| formula | symmetry | case | theory | remark | result |
|---|---|---|---|---|---|
| α-NbO2 | I41/a | P on O's site, on the 16f site with 3 Nb neighbours at a mean 2.04 Å | hybrid DFT (HSE06) | a charge may not be stable; not checked against measurements | (0/+1) thermodynamic transition level above the valence band edge 0.99 eV; donor ionization energy (0/+1) 0.51 eV; acceptor ionization energy (−1/0) 1.15 eV; (−1/0) thermodynamic transition level below the conduction band edge 0.35 eV |
| α-cristobalite SiO$_{2}$(101) with a surface OCH$_{3}$ density of 4.9 nm⁻² | - | C atom (in C2H6Ga; bonded to 3 H and Ga; one of 2 alike) of reacted GaMe3 (split into C2H6Ga (on O) and C2H6 (with CH3 from the slab, with no bond to the surface)), 0.61 nm⁻² coverage | r²SCAN ΔSCF on r²SCAN+rVV10 geometries | its lab check passed, but had no case like this; other products may be lower | C 1s binding energy (referenced to the vacuum level of the adsorbate-free surface, calibrated to one measured line) 288.26 eV |
| wurtzite AlN | P63mc | C on N's site next to Ca on Al's site, charge +1, spin 1/2, about Cs symmetry, nucleus: N with 4 Al at 1.85 to 1.90 Å, 2.82 Å from the atom with the most spin, mean of 2 alike | PBEsol on HSE06 geometries | this charge is never the stable one | ¹⁴N isotropic hyperfine coupling constant 1.60 MHz; axial part b of the ¹⁴N hyperfine interaction (A∥ = a$_{iso}$ + 2b) 3.65 MHz; ¹⁴N nuclear quadrupole coupling constant 0.13 MHz; Voronoi spin population of the atom 0.068 electrons |
| surface reaction CH$_{2}$OH_ads → CHOH_ads + H_ads on C54-type TiSi$_{2}$(131) terminated by both Si and Ti atoms (axis convention a < b < c) | - | - | rev-vdW-DF2 | this method missed its lab check | E$_{TS}$ − E$_{IS}$, with the adsorbed reactant as initial state 0.90 eV |
| GaAs | - | Zn–vacancy pair moving on the Ga sublattice, path: the lowest for long-range travel, charge -4 | DFT (r2SCAN) | the pair may not be bound; a rival form or path lies close; this method missed its lab check | migration barrier at a hydrostatic volumetric strain of -1.5% 2.021 eV; migration barrier at a hydrostatic volumetric strain of +1.5% 2.017 eV; migration energy at -2% biaxial strain in the (001) plane for the most favorable orientation 1.856 eV; migration energy at +2% biaxial strain in the (001) plane for the most favorable orientation 1.875 eV; diffusion barrier for the most favourable orientation under uniaxial [110] loading, strain -1% 1.962 eV; diffusion barrier for the most favourable orientation under uniaxial [110] loading, strain +1% 1.987 eV |
| Ga–As bond cleavage in Ga(OH)$_{2}$(H$_{2}$O)-AsH$_{2}$ (a cluster model of GaAs) by HF in aqueous solution | - | no further explicit solvent waters, etchant at 1 M, metal binds the new group first | PBE0-D3(BJ)/SMD//B3LYP-D4 | this method missed its lab check; in ωB97M-V/SMD it lies below a neighboring minimum, so is no barrier from that side; the vibrations don't confirm a saddle; includes the metal's uptake of water; the metal may hold too few waters | G(TS3, Ga-As breaking) − ΣG(isolated reactants) at 25 °C -6.7 kJ mol⁻¹ |
| amorphous Ga-Zn mixed oxide with a molar Ga-to-Zn ratio of 1:1 | - | O atom (bonded to 3 Ga and 1 Zn at 1.92 to 2.22 Å), quenched, defect-free, sample ID 5 | HSE06 on r²SCAN geometries | such values missed their lab check; a learned potential made the glass | NQCC C_Q for ¹⁷O 3.81 MHz |
| gaseous YCp2 | - | name: bis(cyclopentadienyl)yttrium | binary-encounter-Bethe (BEB) theory on G0W0 levels//ωB97X-D3(BJ) | not checked against measurements | total electron ionization (EI) cross-section maximum 30.3 Å²; peak position of the electron-impact ionization cross section 66 eV |
| ScAl | Pm$\bar{3}$m | Au diffusion by exchange with a vacancy, substitutional on the Al site, paired with V_Al | PBEsol on r²SCAN geometries | the same calculation in r2SCAN missed its lab check; the whole cell distorts, so it may depend on the cell's size; an upper bound | activation energy of diffusion at a fixed vacancy concentration 2.42 eV |
| a-InGaZnO (In:Ga:Zn = 1:3:2) | - | O atom (bonded to 2 Ga and 1 Zn at 1.85 to 1.92 Å), quenched, defect-free, sample ID 8 | HSE06 on r²SCAN geometries | such values missed their lab check; a learned potential made the glass | NQCC C_Q for ¹⁷O 5.98 MHz |
| one H2S molecule on free-standing graphene with a ten-atom hole (two fused rings) whose 8 rim atoms each carry one H | - | at the transition state for passing through | r²SCAN+rVV10 | a lower path may be missing; within the noise | adsorbate harmonic frequency with the sheet frozen (8th highest mode) 97 cm^-1; ν‡ along the reaction coordinate (sheet held fixed) 76 cm^-1 |
| elementary step Ru(cyclo[CCHCHCHCHCH])(ads) → Ru(ads) + cyclo[CCHCHCHCHCH](ads) on the Ru(10$\bar{1}$1) surface | - | - | harmonic transition-state theory on rev-vdW-DF2 | this method missed its lab check on barriers; an adsorbate's ring lies on the surface, and has nearly left its metal | log10 k$_{fwd}$ (s⁻¹) at 200 °C 8.5; log10 k$_{fwd}$ (s⁻¹) at 300 °C 9.4; log10 k$_{fwd}$ (s⁻¹) at 400 °C 9.9 |